Computed values

At the DFT-HSE06 level, C5H4O2N4 in P-1 shows a calculated lowest direct bandgap of 4.20 eV and a calculated band-gap energy (incl. SOC) of 4.19 eV.